First-principles data

- La₂SrSe₄ (No. 122): HSE calculated band gap 2.6 eV
- LiGe₂Br₅ (No. 44): r2SCAN+rVV10 formation energy -0.8 eV per atom
- PbSb₂Te₄ (No. 166), (0001) surface plane: r2SCAN+rVV10 surface energy 0.2 J/m²
- InCs₃Sb₂ (No. 72): HSE calculated band gap 1.2 eV
- Sn₂Zr₁₁Te₃ (No. 22), (100) surface plane: r2SCAN+rVV10 surface energy 1.5 J/m²
- Al₃Ru (No. 221): r2SCAN, with independent particles film's extinction coefficient k at 193 nm 2.57, film's refractive index n at 193 nm 2.16, thickness for an optical density of 3 at 193 nm 40 nm
- Sr3MoO6 (P21/c): HSE calculated least direct gap 3.72 eV
- TiPt₂O₆ (No. 162), temperature: 300: Boltzmann equation in the hybrid HSE06 mean lattice thermal conductivity in HSE06 at 300 K 24.2 W/(m K), lattice thermal conductivity in its worst direction at 300 K by the Boltzmann equation in HSE06 17.50 W/(m K), ratio of the best direction's lattice thermal conductivity to the worst's at 300 K by the Boltzmann equation in HSE06 1.58, mean width of the phonons, as a share of their frequency, at 300 K by the Boltzmann equation in HSE06 0.86 %, share of the lattice thermal conductivity that is tunnelling between modes at 300 K by the Boltzmann equation in HSE06 1.63 %